Calculations on BAs in F4̄3m (under uniaxial tension along [110], all other stress components relaxed) with DFT-r2SCAN yield a B-As bond length (most elongated bond of this type) under a tensile strain of 27.5% of 2.395 Å and a B-As bond length (most elongated bond of this type) under a tensile strain of 30% of 2.424 Å.